Calculated properties

InGaZnO4 (P2/m), Mg on Zn's site next to interstitial F, with its cations ordered, net spin 1 μB at charge 0 and 0 μB at charge -1 by DD-r²SCAN (remark: the same atoms are lower as another defect; such values missed their lab check) => relaxation energy (charge 0, from the geometry of charge -1) 1.22 eV, Huang Rhys factor (charge 0, from the geometry of charge -1) 49, effective phonon energy (charge 0, along the 0/-1 configuration coordinate) 21 meV, relaxation energy (charge -1, from the geometry of charge 0) 1.89 eV, Huang Rhys factor (charge -1, from the geometry of charge 0) 52, effective phonon energy (charge -1, along the 0/-1 configuration coordinate) 34 meV
N vacancy with added H near the interface of Si₃N₄ on the polar faces of GaN, interface 2 (Si₃N₄ on N-polar GaN(0001̄)), 6.0 Å into the GaN by TASK (remark: one site in one model; a metastable level in HSE06; the passivant doesn't stay bonded at the defect; the same calculation in HSE06 missed its lab check) => transition level above valence band of GaN (+2/+1) 2.03 eV
α-cristobalite SiO₂(101) terminated by 4.9 non-geminal single silanol groups per nm², reaction O-AlMeCl* + OH → O-AlCl(OH)* + Me (ligand's substitution by a radical; following O-H* + AlMe2Cl → O-AlMeCl* + CH4; the grafted Al is bonded to one O and one OH of the surface), 1.63 nm² slab cell by r²SCAN+rVV10 (remark: the saddle may be that of another motion) => Bader charge of the reacting Al atom at the transition state 2.53 e, Bader charge of the reacting C atom at the transition state -0.31 e, Bader charge of the reacting O atom at the transition state -1.31 e
amorphous In-Ga-O with In:Ga = 1:2, O atom (bonded to 1 In and 2 Ga at 1.90 to 2.18 Å), quenched, defect-free, sample ID 7 by DFT-r2SCAN (remark: such values missed their lab check; a learned potential made the glass) => quadrupole coupling C_Q of ¹⁷O -3.65 MHz, field-gradient asymmetry η 0.57
amorphous In-Ga-Zn oxide (In:Ga:Zn = 1:3:2), O atom (bonded to 2 Ga and 1 Zn; 3.71 Å from the defect) at an O vacancy (charge +2; the missing O was bonded to 3 Ga and 1 Zn; nearest metals Ga at 2.1 Å, Ga at 2.3 Å, Ga at 2.3 Å, Zn at 2.4 Å and Ga at 3.0 Å) by DFT-r2SCAN (remark: such values missed their lab check; a learned potential made the glass) => quadrupole coupling C_Q of ¹⁷O 5.76 MHz, field-gradient asymmetry η 0.54
HfO2 (Pca21), Y on Hf's site next to Zr on Hf's site, charge 0, spin 1/2, about C1 symmetry, nucleus: Y with 7 O at 2.15 to 2.43 Å, part of the defect, 4.67 Å from the atom with the most spin by DFT-HSE06 (remark: the electron may be partly the host's own; the isotropic part lacks core polarization) => principal ⁸⁹Y hyperfine value (smallest in size) -0.98 MHz, principal ⁸⁹Y hyperfine value (middle in size) -1.02 MHz, principal ⁸⁹Y hyperfine value (largest in size) -5.87 MHz
4H-CSi, barium replacing carbon (BaC), 4H, C(h) site, charge state +2, 2 unpaired electrons by DFT-PBEsol (remark: from a small supercell, whose images affect the defect strongly) => distance from Ba to Si (the 4 nearest Si) 2.73 Å
gaseous SbCl2(OiPr), name: dichloro(isopropoxo)antimony by binary-encounter-Bethe (BEB) theory on G0W0 levels//ωB97X-D3(BJ) (remark: not checked against measurements) => electron energy at the peak of the ionization cross section 71 eV
amorphous In-Ga-O with In:Ga = 1:1, mean spectrum of 8 random O atoms, melt-quench model no. 5, without defects, 1 eV smearing, energy calibration from the experimental ZnO peak position by LAK with a full core hole on r²SCAN geometries (remark: not checked against measurements; a learned potential made the glass) => peak cross-section of the O K-edge absorption (1st of 2 peaks) 0.86 Mb, peak cross-section of the O K-edge absorption (2nd of 2 peaks) 0.72 Mb
NH₂/NH-terminated a-Si₃N₄ (4.3 NH₂ nm⁻², 4.3 NH nm⁻²), etch step (*N)2(*NH)Si(NH2) + HF(g) → (*N)(*NH)SiF(NH2) + *NH (HF breaking the Si-N back bond (to *N)), surface Si with pre-reaction bonds to N of 1.71, 1.71, 1.81 and 1.85 Å, of which the 1.85 Å one breaks, lateral cell area 1.16 nm² by HSE06-D3(BJ)//r²SCAN+rVV10 (remark: one patch of a glass that a learned potential made; one site of one small amorphous model; the surface is metastable, as it has a lower form) => calculated gap of the thin slab with its surface states (before the step) 4.34 eV, highest occupied level of the slab (before the step, relative to vacuum) -5.17 eV, lowest unoccupied level of the slab (before the step, relative to vacuum) -0.83 eV
nickel impurity at the Σ5 (310)[001] symmetric tilt boundary in fcc aluminum, interstitially segregated, 3.96 solute atoms per square nanometre by PBEsol + Landauer transport (remark: the same calculation in r2SCAN missed its lab check on pure metals' clean boundaries; may not be converged) => specific resistance added to the clean boundary's 0.099 fΩ m², specific resistance 0.417 fΩ m², mean electron reflection probability 38.7 %, Landauer conductance per area 0.9288 ×10¹⁵ S/m²
transition state for H diffusion into Al/Ru-terminated RuAl(110), θ_H = 1.3 atoms/nm², between the lowest energy minima in the depth ranges 0–2.15 Å and 2.15–4.3 Å by rev-vdW-DF2 => largest displacement of a host atom 0.25 Å, strain energy of the host lattice 0.34 eV
AlSb (F-43m), Co on Al's site, charge -1, 3 unpaired electrons by DFT-r2SCAN => on-site force constant of Co (in any direction) 7.7 eV/Å²
bilayer of α-In2Se3-type Al2Se3 (fourfold side down) in AbBcA BaAcB stacking, site order: bottom to top, uppercase = anion by rev-vdW-DF2 (remark: not checked against measurements; rough, as the gap is nearly or fully closed) => valence band maximum relative to the vacuum above -6.632 eV, conduction band minimum relative to the vacuum above -6.540 eV
a regular O atom near the interface of Al2O3 on cation-terminated In0.5Ga0.5As(001), 0.8 Å into the amorphous Al2O3 from interface 2, the lower cation-terminated (001) face of In0.5Ga0.5As against Al2O3, total charge +1, reaction: H in a bond of the channel → H on the interface's O by HISS (remark: one path at one site in one model; the bonds that change differ from those named; not checked against measurements) => forward barrier 1.11 eV
GaN (space group P63mc) doped with 2.7×10²¹ cm⁻³ In (6.25% of the Ga sublattice), periodic charge-neutral doping, pristine r2SCAN lattice constants, SOC not included by TASK on r²SCAN geometries (remark: not checked against measurements) => shift of the valence band edge on doping (aligned at the host's cores) 0.072 eV, spectral weight kept by the valence band edge 90 %, share of the valence band edge on In 4.4 %, shift of the conduction band edge on doping (aligned at the host's cores) -0.084 eV, spectral weight kept by the conduction band edge 99 %, share of the conduction band edge on In 4.1 %
O3 adsorbed on GaN(0001), with H on three in four of the top Ga atoms, coverage 0.95 per nm², intact by HSE06-D3//r²SCAN+rVV10 (remark: not checked against measurements; the program warned about an electronic state; the gap nearly closes, so it's sensitive to the cell and method; the slab has an unscreened polarization field; at best metastable, as a reacted form is lower in r2SCAN+rVV10; a bond of the surface opens) => adsorption energy (negative if bound) -0.78 eV
amorphous In-Ga-O with In:Ga = 1:5, O atom (bonded to 1 In and 2 Ga; 3.37 Å from the defect) at interstitial H (charge -1; as H on metal; nearest metals Ga at 1.6 Å, In at 2.3 Å, Ga at 3.0 Å, In at 3.1 Å and Ga at 3.2 Å) by HSE06 on r²SCAN geometries (remark: such values missed their lab check; a learned potential made the glass; usually not the lowest form at this charge) => quadrupole coupling C_Q of ¹⁷O 5.32 MHz
tetragonal AlTi (P4/mmm, #123), L1_0 phase strained along the normal of (110) with the in-plane dimensions held fixed by DFT-r2SCAN (remark: past the first instability in r2SCAN) => stiffness of the softest long-wavelength acoustic wave (at 12% tensile strain) 17.3 GPa, stiffness of the softest long-wavelength acoustic wave (at 21% tensile strain) -5.7 GPa
W_Hf near the a-HfO₂/monolayer WS₂ interface, d = 5.7 Å from interface 1 into a-HfO₂, local coordination 6 × O by r²SCAN+rVV10 (remark: one site in one model; shallow levels aren't counted) => stable charge with the Fermi level at the VBM of monolayer WS2 2 e, stable charge with the Fermi level at the CBM of monolayer WS2 1 e
InP (F4̄3m, #216), ordered alloy with bismuth at a site fraction x = 1/8 on the phosphorus sublattice, electrically neutral F4̄3m cell of In₈P₇Bi, shear loading along [112̄] on (111), fully relaxed apart from the imposed shear by HSE06 on r²SCAN geometries (remark: not checked against measurements; a rough estimate, from a coarse k-mesh; earlier instabilities weren't tested) => ideal shear strength (estimated at r2SCAN's peak strain) 3.96 GPa
O vacancy near the SiO₂/4H-SiC interface on the polar basal-plane faces, 1.2 Å into the amorphous SiO2 from interface 2, the C face, (000-1), of 4H-SiC against SiO2, total charge 0, reaction: among the atoms of Si-Si + H2, a step that breaks H-H and forms Si-H and Si-H by RPBE (remark: one path at one site in one model; a more direct path may be much lower; not checked against measurements) => forward barrier 1.10 eV, reverse barrier 2.53 eV
rutile GeO₂, technetium replacing germanium (TcGe), spin magnetic moments of 2 and 3 μB in charge states +1 and 0, respectively by DFT-r2SCAN => mass-weighted displacement ΔQ between the charge states (+1/0) 0.83 amu^½ Å, largest displacement of an atom between the charge states (+1/0) 0.06 Å
(010) 180° domain wall in orthorhombic Pca21 Hf₀.₈₀₆Ti₀.₁₉₄O₂, tetragonal distortion of equal sign in both domains, polar layers at the same height, 1 random configuration, cell size 216 sites by HSE06 on r²SCAN+rVV10 geometries (remark: not checked against measurements) => wall energy 168 mJ/m², mean barrier for the wall to move one step, held flat (with oxygen staying in its cation tetrahedron) 35 mJ/m²